Calculated properties

r2SCAN+D3(BJ) gives C28H16N2 (C2/c) (at 4.5 GPa) (remark: doubtful: the cell isn't fully relaxed) a frequency of the lowest Γ-point optical mode (negative values denote imaginary frequencies) of -25.26 1/cm.
MACE-MPA-0 (machine-learned potential) gives Co2Ni3Cu2Al7 (Amm2) a frequency of the lowest Γ-point optical mode (negative values denote imaginary frequencies) of 39.37 1/cm.